γ-FeSi2: theory against experiment

Lattice constant a. Experiment gives 5.43 Å (γ, cubic CaF2 type, metastable phase). Calculations give 5.343 Å with r2SCAN meta-GGA and 5.387 Å with DFT (PBE).